Calculated properties

We ran HSE06 on r2SCAN geometries on an O atom (bonded to 3 In; 2.44 Å from the defect) at interstitial H (charge -1; as H on metal; nearest metals In at 1.9 Å, In at 1.9 Å, In at 2.6 Å, In at 2.6 Å and In at 3.8 Å) in amorphous In2O3 (remark: such values missed their lab check; a learned potential made the glass; usually not the lowest form at this charge) and found that its quadrupole coupling C_Q of ¹⁷O is 6.32 MHz. We ran HSE06 on Mg-Nb co-doped wurtzite GaN with 8.33% Mg and 4.17% Nb on the cation sites (no applied stress, one SQS realization with cell contents Ga42Mg4Nb2N48) (remark: not checked against measurements) and found that its static permittivity perpendicular to c (at fixed strain) is 9.72 and its static permittivity along c (at fixed strain) is 10.95.